compound  symmetry  functional  elastic shear modulus [GPa]  modulus of elasticity in tension [GPa]
CaGaP  Pnma  r2SCAN meta-GGA  37  91